Calculated properties

unsupported (-111) nanosheet comprising 4 cationic layers of m-HfO2 (P21/c), unpassivated
functional: one-shot HSE06 on r²SCAN+rVV10 orbitals and geometries
remark: not checked against measurements; the k-mesh can miss a band edge
E_vac − E_VBM averaged over both surfaces: 7.59 eV
depth of the conduction band minimum below the vacuum level, averaged over both faces: 2.09 eV
calculated energy band gap (counting any surface states): 5.5 eV

t-Hf0.5Zr0.5O2 (001) slab in vacuum (P42/nmc, 3 cation layers), indexed with a = 3.6 Å, b = 3.6 Å, c = 5.2 Å, alternating Hf/Zr layers, no adsorbates
functional: one-shot HSE06 on r²SCAN+rVV10 orbitals and geometries
remark: this method missed its lab check; the k-mesh can miss a band edge
bulk-referenced ionization potential (average of the two surfaces): 8.70 eV

a free-standing (110) film of 8 cation layers cut from polar orthorhombic (Pca21) ZrO2, polar axis c, with 2 × (O replaced by 2 F) on each face per 37 Å² cell
functional: r²SCAN+rVV10
remark: the same calculation in HSE06 missed its lab check; the k-mesh can miss a band edge
bulk-referenced ionization potential (average of the two surfaces): 9.49 eV